Q: What does DFT-r2SCAN give for B_i diffusion in pentatitanium trisilicide (Ti5Si3) (space group P63/mcm) (highest-lying saddle-point configuration for boron migration in the [001] direction, with 3 Ti and 1 Si beside the migrating atom)?
A: The shortest boron-titanium distance is 2.05 Å, the shortest boron-silicon distance is 2.21 Å, the B offset from the nearest ideal Ti position is 1.67 Å and the B hop length is 2.56 Å.